Calculated properties

crystal & symmetry & functional & remark & top optical phonon [cm-1] \\
\hline
trirubidium arsenide & P6₃/mmc & r2SCAN+rVV10 & without LO-TO splitting & 107 \\